Calculated properties

Crystal	Space group	System	Theory	Remark	Result
Pd2 cluster on Ta(110)	-	putative global minimum, unreacted with the surface	RPBE	the same calculation in r2SCAN+rVV10 missed its lab check	per-atom dissociation energy of the supported cluster into isolated adatoms -0.03 eV; energy cost of splitting off one atom as an isolated adatom -0.05 eV; per-atom atomization energy of the supported cluster, to free atoms and the bare surface 4.35 eV
an adlayer of SiH on Ru/Si-terminated CsCl-type RuSi(110)	-	0.97 nm² cell	RPBE//rev-vdW-DF2	not checked against measurements; the surface itself rearranges	mean reaction energy per adsorbate for forming the adlayer from SiH4(g) and H2(g), at 6.2 nm⁻² -0.32 eV; mean reaction energy per adsorbate for forming the adlayer from SiH4(g) and H2(g), at 10.3 nm⁻² -0.15 eV; mean reaction energy per adsorbate for forming the adlayer from SiH4(g) and H2(g), at 12.3 nm⁻² -0.02 eV; mean reaction energy per adsorbate for forming the adlayer from SiH4(g) and H2(g), at 14.4 nm⁻² 0.12 eV; mean reaction energy per adsorbate for forming the adlayer from SiH4(g) and H2(g), at 16.5 nm⁻² 0.30 eV
monoclinic HfO2	P21/c	La on Hf's site next to interstitial H, charge +1, spin 1/2, about C1 symmetry, nucleus: O with 2 Hf at 2.05 to 2.10 Å, 1 O at 2.09 Å and 1 La at 2.34 Å, with the most spin	PBEsol on HSE06 geometries	-	isotropic part of the ¹⁷O hyperfine tensor -37.1 MHz; A_dip(¹⁷O) (A∥ = A_iso + 2A_dip) -66.5 MHz; ¹⁷O nuclear quadrupole coupling e²Qq/h -6.22 MHz; net spin within the atom's Voronoi cell 0.413 electrons
gas-phase dissociative ionization e⁻ + Ge(O)Me → GeO⁺ + CH3 + 2 e⁻	-	-	r2SCAN-D4//ωB97X-D3(BJ)	not checked against measurements	thermodynamic threshold (T = 0 K) 11.50 eV
B3 (zinc blende) GaN substitutionally doped with 4.17 cation% Be and 4.17 anion% O	-	fully relaxed Ga46Be2N46O2 supercell, one special quasi-random structure	HSE06 on r2SCAN+rVV10 geometries	this method missed its lab check	calculated Eg (counting any defect levels) 3.12 eV
oxygen vacancy in Pt(111)/a-SiO2/Pt(111) stack	-	1.5 Å from the outermost electrode layer at interface 1, site with 2 Pt + 1 Si nearest neighbours, areal density 9.9×10¹³ cm⁻²	PBEsol	one site in one model	number of electrons transferred from the defect to the electrode (Bader) 0.96
OH⁻-induced rupture of the Si–Si bond in the model SiGe cluster SiH2(OH)-Si(SiH3)2GeH3 in water	-	3 additional explicit water molecules, 1 M etchant, associative mechanism	ωB97M-V/C-PCM//B3LYP-D4	this method missed its lab check	relative Gibbs energy of the pre-reactive complex (25 °C, separated reactants as zero) -13.1 kJ mol⁻¹; activation free energy from the separated reactants to the first transition state (Si–O bond formation) at 25 °C 36.1 kJ mol⁻¹; ΔG(INT1, adduct) at 25 °C relative to separated reactants -3.9 kJ mol⁻¹; Gibbs free energy of TS2 (Si–Si bond cleavage) relative to the separated reactants at 25 °C -4.0 kJ mol⁻¹; Gibbs free energy of the second intermediate (bond cleaved, new group on the central atom) relative to the separated reactants at 25 °C -55.8 kJ mol⁻¹; G_rel of the 3rd TS (H transfer, T = 25 °C, zero at separated reactants) -24.5 kJ mol⁻¹
pristine Ru(0001)	-	reaction [C6H13S]* + HfCp(NMe2)3 → NMe2* + [C6H13S]Hf(C5H5)(NMe2)2 (HfCp(NMe2)3 = (cyclopentadienyl)tris(dimethylamido)hafnium) at a full inhibitor layer of hexanethiol (bound by HexSH → C6H13S* + ½ H2; 5.7 per nm²), 1.57 nm² supercell, gas pressure 10 Pa	transition-state theory on rev-vdW-DF2//r2SCAN+rVV10	not checked against measurements; from a constrained structure, not a true saddle; with estimated vibrations	base-10 logarithm of the unimolecular rate constant from the adsorbed state in s⁻¹ at 250 °C -85.9
Si	-	Mo substitutional, charge -1, spin 1/2, about D2d symmetry, nucleus: Si with 4 Si at 2.35 to 2.36 Å, 5.94 Å from the atom with the most spin, mean of 4 alike	r2SCAN on HSE06 geometries	-	net spin within the atom's Voronoi cell 0.003 electrons
B at the Σ19 (116)[1-10] symmetric tilt grain boundary in bcc Mo	-	interstitial, 3.27 solute atoms per nm²	r2SCAN	-	nearest-neighbor B-Mo distance (shortest) 2.23 Å; net atomic charge of the B solute from Bader analysis -1.17 e; additional expansion perpendicular to the boundary plane vs. the clean boundary 0.07 Å
4H-SiC	-	In on the C site, 4H polytype, C(h) site, q = -1, no phonon-carrier scattering, defect concentration 1×10²⁰ cm⁻³, directionally averaged	HSE06 (partly with r2SCAN force constants) + T-matrix and Boltzmann transport	the same calculation in r2SCAN missed its lab check on dopants that give free carriers; the defect's scattering is probably a little low; from a small supercell, whose images affect the defect strongly	lattice thermal conductivity at 300 K with a boundary scattering length of 20 nm 23.7 W/m·K; lattice thermal conductivity at 300 K with a boundary scattering length of 100 nm 47.7 W/m·K; lattice thermal conductivity at 300 K with a boundary scattering length of 1000 nm 75.4 W/m·K
(CH3)3CNH2* → (CH3)3CNH* + H* on the Mo/N-terminated β-Mo2N(001) surface	-	-	optB88-vdW//rev-vdW-DF2	the same calculation in rev-vdW-DF2 missed its lab check	activation energy (Ea) relative to the adsorbed reactant state 1.09 eV; Ea,app (from the gas-phase reactant) -0.58 eV
an adatom of Se on free-standing monolayer SnSe (puckered)	-	-	HSE06	one charge is never the lowest in HSE06 (negative U); such values missed their lab check	(0/-1) charge transition level above the VBM 1.13 eV; (0/-1) charge transition level below the CBM 0.47 eV; (0/-1) charge transition level relative to the vacuum level -3.64 eV; (-1/-2) charge transition level above the VBM 1.04 eV; (-1/-2) charge transition level below the CBM 0.56 eV; (-1/-2) charge transition level relative to the vacuum level -3.73 eV
wurtzite AlN with B on 8.33% of the cation sites	-	(0001) film at +1% biaxial strain, one quasi-random Al44B4N48 cell	LDA	not checked against measurements	longitudinal wave velocity along the c axis at constant electric displacement 10.87 km/s
the gas-phase reaction HfCl3(NEtMe) → HfHCl3 + MeN=CHMe	-	-	transition-state theory on CCSD(T)//PBE0-D3(BJ)	not checked against measurements; the saddle lies below the separated products	log10 k∞ (s⁻¹) at 200 °C -7.1; log10 k∞ (s⁻¹) at 300 °C -3.6; log10 k∞ (s⁻¹) at 400 °C -1.1
gas-phase negative ion formation via e⁻ + GaFI → GaI + F⁻	-	-	CCSD(T)//ωB97X-D3(BJ)	not checked against measurements	thermodynamic threshold (T = 0 K) -0.07 eV
monoclinic ZrO2	P2_1/c	C–vacancy complex (C_O–V_O), charge +1, spin 1/2, on the O site with 4 Zr at a mean 2.21 Å and the O site with 3 Zr at a mean 2.09 Å, about C1 symmetry, nucleus: C with 4 Zr at 2.14 to 2.39 Å, part of the defect and with the most spin	HSE06	this charge is never the stable one	isotropic HFCC for ¹³C 28.0 MHz; dipolar ¹³C hyperfine coupling constant T (A∥ = a_iso + 2T) 57.5 MHz; net spin within the atom's Voronoi cell 0.692 electrons; s-orbital spin population in the atom's PAW sphere 0.016 electrons; integrated p spin density inside the atomic PAW sphere 0.337 electrons
Ir(CH2CHCH2)(CO)2* → Ir(CH2CHCH2)(CO)* + CO* reaction on silicon-terminated IrSi(011) (axes b < a < c)	-	-	RPBE//rev-vdW-DF2	this method puts whole depositions too far uphill	ΔE of reaction with adsorbates at infinite separation -0.30 eV
amorphous oxide of Ga and Zn in the atomic ratio 1:2	-	Zn atom (bonded to 4 O; 3.74 Å from the defect) at an O vacancy (charge +2; the missing O was bonded to 2 Ga and 2 Zn; nearest metals Zn at 1.6 Å, Zn at 2.1 Å, Ga at 2.4 Å, Ga at 2.9 Å and Zn at 3.1 Å)	LAK on r2SCAN geometries	such values missed their lab check; a learned potential made the glass; includes a lasting rearrangement of the glass	⁶⁷Zn quadrupolar coupling constant C_Q 24.2 MHz
gas-phase silylation reaction SiH2I2 + SiH4 → SiH3SiHI2 + H2	-	-	transition-state theory with Eckart tunneling on CCSD(T)//ωB97X-D3(BJ)	not checked against measurements; its basis overbinds saddles with such heavy atoms, so the barrier is probably too low	log10 rate constant (cm3 molecule-1 s-1, 100 °C, high-P limit) -51.5; log10 rate constant (cm3 molecule-1 s-1, 200 °C, high-P limit) -43.4; log10 rate constant (cm3 molecule-1 s-1, 300 °C, high-P limit) -38.1; log10 rate constant (cm3 molecule-1 s-1, 400 °C, high-P limit) -34.3
splitting of Al(CH3)2Cl* into Al(CH3)Cl* and CH3* on the aluminum-terminated (001) face of theta-CuAl2 already bearing 2.2 acetylacetonate groups per square nanometer	-	1.83 nm² cell, acac: acetylacetonate	harmonic transition-state theory on RPBE//rev-vdW-DF2	the layer has a lower arrangement that the search missed; the surface itself rearranges; any barrier to entering the layer is left out; may be too fast, as any rise to the separated fragments isn't counted	log10(reaction probability per collision from the gas) at 300 °C, site blocking by the layer ignored -18.5
rutile TiO2	P4_2/mnm	Zr on the Ti site, chemical potentials referenced to the elemental phases	r2SCAN with HSE06 band edges	not checked against measurements	E_form (EF at midgap) -0.73 eV; most stable charge state with the Fermi level at midgap 0.00 e
N2O on Ge(100)-(2×1) with each dimer atom capped by a single H	-	0.78 intact molecules per nm²	r2SCAN+rVV10	-	substrate deformation energy E_def,sub 0.00 eV; adsorbate strain energy (distortion/interaction analysis) 0.00 eV; interaction energy between the distorted adsorbate and distorted surface -0.19 eV; ΔEc,nl on adsorption (nonlocal dispersion term) -0.13 eV; zero-point vibrational energy difference upon adsorption 0.01 eV; highest harmonic ν̃ of the adsorbate 2337 cm⁻¹
Ga vacancy near the interface of Al2O3 on GaN(0001)	-	interface 1: Ga-polar GaN(0001) against Al2O3, site 0.8 Å into GaN with 3 N and 1 O neighbours	HISS	one site in one model; includes a wider rearrangement of the stack; not converged with the cell's size; the same calculation in HSE06 missed its lab check	effective correlation energy U_eff at charge state -2 0.57 eV